{"compound": "SiCl2F3I", "space_group": "Cmce", "system": "at p = 0.5 GPa", "method": "r2SCAN+D3(BJ)-ATM", "directional harmonic mean hole mass ⟨1/mh*⟩⁻¹ [mₑ]": 1.317}
{"compound": "PdAg2Se", "space_group": "Cmcm", "system": "at the lattice parameters of PdAg2S", "method": "r2SCAN meta-GGA", "N(E) within ~0.2 eV of EF [states/eV per atom]": 0.117}
{"compound": "HgCd5S2Te4", "space_group": "P3m1", "method": "HSE06 hybrid DFT", "calculated direct gap Eg,dir [eV]": 0.809, "directional harmonic mean hole mass ⟨1/mh*⟩⁻¹ [mₑ]": 0.239}
{"compound": "MnIrCoSn", "space_group": "F-43m", "system": "uniaxial [110] strain of +1%", "method": "r2SCAN meta-GGA", "N(E) within ~0.2 eV of EF [states/eV per atom]": 0.275, "average electron speed at the Fermi level [10⁵ m/s]": 6.466, "spin polarisation near the Fermi level [%]": 58.12, "largest local magnetic moment (spin contribution) [μ_B]": 3.655}
{"compound": "WCo3CuAl3", "space_group": "P4mm", "method": "GGA-PBEsol", "net spin moment [Bohr magnetons per atom]": 0.39}
{"compound": "Cd2Zn3Se3Te2", "space_group": "R3m", "method": "PET-OMAD-S (machine-learned potential)", "formation enthalpy [eV per atom]": -0.49}
{"compound": "Y4Rh3Pt", "space_group": "P4/mmm", "method": "GGA-PBEsol", "formation enthalpy [eV per atom]": -0.90}
{"compound": "ordered TiSe1.5Te0.5", "space_group": "P-6m2", "system": "uniaxial [0001] strain of +1.2%", "method": "v2-sregTM", "calculated energy gap [eV]": 0.00}
{"compound": "Mo2VSe2Te4", "space_group": "P3m1", "method": "ωB97X", "largest local magnetic moment (spin contribution) [μ_B]": 1.304}
{"compound": "RbTaI6", "space_group": "R-3m", "method": "r2SCAN meta-GGA", "remark": "doubtful: it relaxed to a cell whose proportions differ from the given one's by over 8%", "formation enthalpy [eV per atom]": -1.01}
{"compound": "C6FI2N3O6", "space_group": "C2", "system": "at p = 2 GPa", "method": "rev-vdW-DF2", "calculated energy gap [eV]": 1.68}
{"compound": "Cu2Sb2O2SSe", "space_group": "P4mm", "method": "DFT-LDA", "volume per atom [A^3/atom]": 15.3}
{"compound": "La2IrGe", "space_group": "P21/m", "method": "SevenNet-0 (machine-learned potential)", "remark": "doubtful: it relaxed to a cell whose proportions differ from the given one's by over 8%", "shear modulus (VRH average) [GPa]": 16.27, "modulus of elasticity (Hill average) [GPa]": 45.06, "Hill-averaged Poisson ratio": 0.385, "polycrystalline longitudinal elastic wave velocity vl [km/s]": 3.182, "transverse wave speed cT in a polycrystalline solid [km/s]": 1.378, "elastic-constant Debye temperature TD [K]": 155.9}
{"compound": "LiAgCu4Ga2S8", "space_group": "Amm2", "system": "at p = 15 GPa", "method": "PBEsol+DMFT", "largest local d moment surviving at long times in the paramagnet [μ_B]": 0.034, "maximum short-time (τ = 0) d-shell moment [μ_B]": 0.485, "quasi-particle mass in units of the bare band mass": 1.019}
{"compound": "MgCdSnPbS4", "space_group": "I-4", "method": "PET-OMat-S (machine-learned potential)", "formation enthalpy [eV per atom]": -0.61}
{"compound": "TiIrCu4", "space_group": "F-43m", "system": "under biaxial strain of +1.2% in the (001) plane", "method": "HSE06 hybrid DFT", "calculated energy gap [eV]": 0.00}
{"compound": "CoAu5In2Bi2", "space_group": "P3m1", "method": "mBEEF", "remark": "doubtful: it includes the strain energy of another functional's geometry", "formation enthalpy [eV per atom]": -0.02}
{"compound": "CrS", "space_group": "P63/mmc", "system": "at the lattice parameters of CrSe", "method": "PBEsol+SOC", "net spin moment [Bohr magnetons per atom]": 1.81}
{"compound": "TlLuTe2", "space_group": "P63/mmc", "method": "DFT-LDA", "volume per atom [A^3/atom]": 30.9}
{"compound": "BaNiPdP4", "space_group": "I-4m2", "method": "MS0", "N(E) within ~0.2 eV of EF [states/eV per atom]": 0.355}
{"compound": "CaNiSi2", "space_group": "P63/mmc", "system": "+2% strain along the [0001] axis, no transverse cell relaxation", "method": "r2SCAN meta-GGA", "average nearest-neighbor distance [Å]": 2.501, "shortest Si–X distance (X in the first shell) [Å]": 2.323, "largest Si–ligand distance in the first coordination shell [Å]": 2.590}
{"compound": "BiGaTeO6", "space_group": "P312", "method": "GGA-PBEsol", "bulk modulus B [GPa]": 145}
{"compound": "Ca8Zn6CdGa", "space_group": "Cmmm", "method": "r2SCAN meta-GGA", "volume per atom [A^3/atom]": 24.8}
{"compound": "CdAs2", "space_group": "I4122", "system": "+2% biaxial strain parallel to (110), zero out-of-plane strain", "method": "DFT-LDA", "E(ε) − E(0) [meV/atom]": 7.434, "mean in-plane stress σ∥ (positive = tensile) [GPa]": 2.412}